Computed values

nickel disilicide (Fm-3m), Mo impurity, element-rich limits at μi = μi(pure element) or where a vacancy formation energy reaches zero, other compounds neglected
functional: RPBE on r²SCAN geometries
remark: the same calculation in r2SCAN missed its lab check; this route is in doubt
Ni-rich equilibrium activation enthalpy of diffusion via V_Ni, with its most stable site as the zero of energy: 6.23 eV
Si-rich equilibrium activation enthalpy of diffusion via V_Ni, with its most stable site as the zero of energy: 4.35 eV

Ni2Al3 (P-3m1), Mo impurity, element-rich limits at μi = μi(pure element) or where a vacancy formation energy reaches zero, other compounds neglected
functional: PBEsol on r²SCAN geometries
remark: the same calculation in r2SCAN missed its lab check; this route is in doubt
Ni-rich equilibrium activation enthalpy of diffusion via V_Ni, with its most stable site as the zero of energy: 5.50 eV
Ni-rich equilibrium activation enthalpy of diffusion via V_Al, with its most stable site as the zero of energy: 2.87 eV
Al-rich equilibrium activation enthalpy of diffusion via V_Ni, with its most stable site as the zero of energy: 2.05 eV
Al-rich equilibrium activation enthalpy of diffusion via V_Al, with its most stable site as the zero of energy: 4.60 eV

trinickel silicide (Pm-3m), Ru impurity, element-rich limits at μi = μi(pure element) or where a vacancy formation energy reaches zero, other compounds neglected
functional: r2SCAN
remark: this method missed its lab check; this route is in doubt
Ni-rich equilibrium activation enthalpy of diffusion via V_Ni, with its most stable site as the zero of energy: 2.66 eV
Si-rich equilibrium activation enthalpy of diffusion via V_Ni, with its most stable site as the zero of energy: 2.08 eV

dinickel silicide (Pnma), Cd impurity, element-rich limits at μi = μi(pure element) or where a vacancy formation energy reaches zero, other compounds neglected
functional: RPBE on r²SCAN geometries
remark: the same calculation in r2SCAN missed its lab check
Ni-rich equilibrium activation enthalpy of diffusion via V_Ni, with its most stable site as the zero of energy: 4.09 eV
Si-rich equilibrium activation enthalpy of diffusion via V_Ni, with its most stable site as the zero of energy: 1.29 eV